Simulation summary

- BeMoO<sub>4</sub> (I-4, no. 82): G₀W₀@r2SCAN, before the exciton one-shot GW bandgap before subtracting the exciton binding energy 7.14 eV
- Sr<sub>2</sub>Si(CN<sub>2</sub>)<sub>4</sub> (I-4, no. 82): G₀W₀@r2SCAN, before the exciton one-shot GW bandgap before subtracting the exciton binding energy 7.24 eV